DFT results

GaFe3N (R-3m) by r2SCAN, from the Fermi surface -> mean plasma frequency 1.41 eV
Bi2Pt2Sr3I (P63/mmc) by r2SCAN+rVV10, from the Fermi surface -> mean plasma frequency 2.73 eV
LiIr2Be (Fm-3m) by PBE, from the Fermi surface -> mean plasma frequency 10.05 eV
Pb4NbSe2 (P3m1) by r2SCAN+rVV10, from the Fermi surface -> mean plasma frequency 5.22 eV
YCCl (C2/m) by r2SCAN+rVV10, from the Fermi surface -> mean plasma frequency 3.96 eV
Ir2BaP2 (I4/mmm) by r2SCAN, from the Fermi surface -> mean plasma frequency 4.34 eV
OsSr2N3 (Immm) by r2SCAN, from the Fermi surface -> mean plasma frequency 3.21 eV
Sc2BC2 (I4/mmm) by r2SCAN+rVV10, from the Fermi surface -> mean plasma frequency 3.94 eV
BaNb6S8 (P-3) by r2SCAN+rVV10, from the Fermi surface -> mean plasma frequency 2.60 eV
AlZnAu2 (Fm-3m) by r2SCAN, from the Fermi surface -> mean plasma frequency 9.02 eV
SnMgY (Pnma) by r2SCAN, from the Fermi surface -> mean plasma frequency 2.70 eV
Mo2S3 (molybdenum sesquisulfide) (P21/m) by r2SCAN+rVV10, from the Fermi surface -> mean plasma frequency 2.85 eV
PtK3Ge4 (Pmmn) by r2SCAN+rVV10, from the Fermi surface -> mean plasma frequency 3.26 eV
LiNiRuGe (P42/mmc) by r2SCAN, from the Fermi surface -> mean plasma frequency 5.07 eV
W2ScC (I4/mmm) by r2SCAN, from the Fermi surface -> mean plasma frequency 4.67 eV
Sn4Zn2As5 (P-3m1) by r2SCAN+rVV10, from the Fermi surface -> mean plasma frequency 5.13 eV